Simulation summary

Co substituting for Si at the coincidence interface of Si-terminated CoSi2(111) with Ti(0001), substituting on the most open Si site, one antisite atom per 0.86 nm², matched at 7:12 surface cells, rotated by 10.9°, Ti strained by -2.2% and -2.2% by r2SCAN (remark: not checked against measurements; an idealized interface, with no sites tried inside the Ti; the partner has distorted; the host has moments that may be an artifact; the interface was relaxed in a higher electronic state) → segregation energy relative to a substitutional site in bulk CoSi2 (negative = favorable segregation) -0.13 eV
OH-terminated α-cristobalite SiO2(101) bearing 4.9 single Si–OH groups per square nanometer, O atom (in C7H12HfNO2; bonded to O and Hf) of the adsorbed product of the step O-Hf(C5H5)(NMe2)2* + H2O2 → O-Hf(C5H5)(NMe2)(OOH)* + HNMe2 (earlier: HfCp(NMe2)3 binds at O-H and loses NMe2 as HNMe2), coverage 0.61 per nm² by r2SCAN+rVV10 (remark: the product may have lower forms) → bond length d(O-O) 1.48 angstrom, bond distance R(O–Hf) 1.99 angstrom, z coordinate relative to the highest non-hydrogen atom of the slab without adsorbate 2.4 angstrom
polar orthorhombic HfO2 (space group Pca2_1, #29), Pd at an interstitial site, in the lowest form on its migration path by r2SCAN (remark: a rival form or path lies close; not checked against measurements) → V_rel (q = +2, EF = VBM) 18.3 Å³, relaxation volume of the defect with charge +2, electron chemical potential at the CBM 21.8 Å³
a bilayer of MoSSe (Se-Mo-S from the bottom) on MoSSe (S-Mo-Se from the bottom) midway between AbA BcB and AbA CaC stacking, sites lettered from the bottom, anions in capitals, in an applied vertical field D/ε0, positive upward, atoms held fixed by rev-vdW-DF2 (remark: not checked against measurements) → stacking energy relative to AbA BcB in an external electric field of 2 V/nm 14.73 meV per unit cell
clean (111) surface of copper, reaction Hf(MeCp)2Me(OMe) → Hf(MeCp)2(OMe)* + Me* (Hf(MeCp)2Me(OMe) = methoxo(methyl)bis(methylcyclopentadienyl)hafnium) at a full inhibitor layer of acetylacetone (enol) (bound by Hacac → C5H7O2* + ½ H2; 2.7 per nm²), less one molecule per cell,, 1.48 nm² cell, gas at 10 Pa by transition-state theory on r2SCAN+rVV10 (remark: not checked against measurements; a lower path may exist; from a constrained structure, not a true saddle; the inhibitors move aside, over an unknown barrier; with estimated vibrations) → kB T² d ln k/dT for the reaction from the adsorbed state at 250 °C 1.30 eV, log10(A / s⁻¹) for the reaction from the adsorbed state at 250 °C 11.6, log10 of the surface reaction rate constant relative to the adsorbed state, k in s⁻¹, T = 250 °C -0.9, log10 of the back-reaction rate constant in s⁻¹ at 250 °C 4.7, log10(r_fwd / s⁻¹) per site at 250 °C, reverse reaction neglected -5.1
reaction CHNH2* → NH2* + CH* on Si/Ti-terminated C54-TiSi2(131) (axes a < b < c) by harmonic transition-state theory on r2SCAN+rVV10//rev-vdW-DF2 (remark: the same calculation in rev-vdW-DF2 missed its lab check on barriers) → log10 of the forward rate constant in s⁻¹ at 200 °C 5.2, log10 of the forward rate constant in s⁻¹ at 300 °C 6.7, log10 of the forward rate constant in s⁻¹ at 400 °C 7.7, log₁₀(k_−1/s⁻¹), reverse step, per site with θ = 1 for each reacting adsorbate, T = 300 °C -1.2
clean α-Al2O3(0001), C atom (bonded to 3 F and C) of intact adsorbed CF3COOH, coverage 0.73 per nm² by PBEsol ΔSCF on r2SCAN+rVV10 geometries (remark: its lab check passed, but had no case like this; at best metastable, as a reacted form is lower; a bond of the surface opens; less sure, as electrons probably drifted into a level that the hole pulls down) → C 1s XPS binding energy referred to the vacuum level of the surface before adsorption and calibrated to a single measured peak 297.31 eV
amorphous InGaZnO4 (a-InGaZnO4), O atom (bonded to 2 In and 2 Ga; 2.80 Å from the defect) at an O vacancy holding one H (charge -1; as H on metal; the missing O was bonded to 2 Ga and 1 Zn; nearest metals In at 2.0 Å, In at 2.1 Å, In at 2.4 Å, Ga at 2.8 Å and Ga at 3.5 Å) by HSE06 on r2SCAN geometries (remark: such values missed their lab check; a learned potential made the glass; it may ionize in a larger cell; metals trap two of the electrons, and in HSE06 such forms are almost never as stable as charge +1) → C_Q (e²qQ/h) of ¹⁷O -2.06 MHz
fluorinated silicate glass (SiOF) containing 7 at.% F (Si36F8O68 cell), one NH3 molecule, at one cell's lowest site, centred 1.19 Å from the nearest atom of the undisturbed glass, closest contact N to Si 1.97 Å, at rest by r2SCAN+rVV10 (remark: the glass is a bond-switching model) → 7th highest harmonic eigenfrequency of the guest with the glass immobilised 820 cm^-1, 8th highest harmonic eigenfrequency of the guest with the glass immobilised 780 cm^-1, 9th highest harmonic eigenfrequency of the guest with the glass immobilised 440 cm^-1, 10th highest harmonic eigenfrequency of the guest with the glass immobilised 240 cm^-1, 11th highest harmonic eigenfrequency of the guest with the glass immobilised 200 cm^-1, 12th highest harmonic eigenfrequency of the guest with the glass immobilised 200 cm^-1
CN overlayer on Ti5Si3(0001) with both Si and Ti exposed, 1.44 nm² cell by RPBE//rev-vdW-DF2 (remark: not checked against measurements; its magnetic state may differ from rev-vdW-DF2's; the program warned about an electronic state) → Ē_f per adsorbate (θ = 2.8 nm⁻², zero of energy: CH4(g), NH3(g), H2(g)) 1.60 eV, Ē_f per adsorbate (θ = 3.5 nm⁻², zero of energy: CH4(g), NH3(g), H2(g)) 1.87 eV, Ē_f per adsorbate (θ = 4.2 nm⁻², zero of energy: CH4(g), NH3(g), H2(g)) 2.05 eV
reaction Ru(C6H6)(chd)* + O* → Ru(cyclo[CCHCHCHCHCH])(chd)* + OH* on Ru(0001), chd: 1,3-cyclohexadiene by rev-vdW-DF2 (remark: this method puts whole depositions too far uphill) → reaction energy with each species adsorbed separately -1.75 eV
silicon (amorphous, hydrogenated, 10 at.% H, cell formula H12Si108), reaction Si-Si + H2 → Si-H + H-Si of one molecule with one Si-Si bond, at one 2.33 Å bond picked as typical, with the attacked Si bonded to 4 Si, and the leaving Si to 4 Si at angles of 89°, 111° and 134° to the bond by rev-vdW-DF2 on r2SCAN+rVV10 geometries (remark: the same calculation in r2SCAN+rVV10 missed its lab check on reaction energies; a learned potential made the glass; some cells of the glass have a lower form) → energy of the product minus that of the free molecule plus the empty glass 0.95 eV
neutral Ag atom interacting with a second neutral Ag atom in vacuum, lowest electronic state found, head-on collision, by centre-of-mass energy by scalar-relativistic LDA (remark: not checked against measurements) → r_min at 1000 eV 0.703 angstrom, r_min at 3000 eV 0.508 angstrom
clean (110) surface of tungsten, MoO2Cl2 adsorbed on a full inhibitor layer of (dimethylamino)trimethylsilane (bound by SiMe3(NMe2) → SiC5H14N* + ½ H2; 2.0 per nm²), less one molecule per cell,, 1.48 nm² cell by transition-state theory on optB88-vdW//r2SCAN+rVV10 (remark: not checked against measurements; the adsorbed precursor has a lower state, perhaps behind a barrier; with estimated vibrations) → Arrhenius parameter Ea of molecular desorption at 400 °C 4.53 eV, log10(k_des/s⁻¹) for molecular desorption at 250 °C -25.7, log10(k_des/s⁻¹) for molecular desorption at 400 °C -15.9, log10(k_des/s⁻¹) for molecular desorption at 550 °C -9.8
bare TiN(100) slab, tricarbonyl(trimethylenemethane)ruthenium adsorbed on a full inhibitor layer of butanal (bound by butanal → C4H7O* + ½ H2; 5.6 per nm²), 1.78 nm² cell by r2SCAN+rVV10 (remark: not checked against measurements; its electronic state is in doubt) → energy change on adsorption of the intact molecule (negative if bound) -0.51 eV
bilayer van der Waals heterostructure of PtS2 on GaS in the antiparallel AbbA CbA configuration, sites lettered from the bottom, anions in capitals, strained to a common lattice by rev-vdW-DF2 (remark: not checked against measurements) → computed electronic band gap 1.4 eV